First-principles data

r²SCAN gives an O atom (neighbours Zn at 1.91 Å (which has 4 O), Zn at 1.98 Å (4 O), Zn at 2.01 Å (4 O), Zn at 2.20 Å (4 O); 2.67 Å from the defect) at interstitial H (charge -1; as H on metal; nearest metals Zn at 1.6 Å, Zn at 2.4 Å, Zn at 2.4 Å, Zn at 2.7 Å and Zn at 3.2 Å) in a-InZnO (In:Zn = 1:3) (remark: such values missed their lab check; a learned potential made the glass; usually not the lowest form at this charge; includes a lasting rearrangement of the glass) a quadrupole coupling C_Q of ¹⁷O of -2.00 MHz and a field-gradient asymmetry η of 0.28.